alpha-cristobalite SiO2 (101) surface carrying 4.9 × 10¹⁴ single silanols/cm², band of the Si-O stretch of OH bonded to Si (mixed with the bend of OH bonded to Si; motion of the slab's own bonds; 6 modes per cell) at the reacting site before the step O-H* + SiMe3(OMe) → O-SiMe2(OMe)* + CH4, 1.6 nm² surface cell by rev-vdW-DF2 (remark: not checked against measurements) => IR intensity per cell with the field normal to the surface 410 km/mol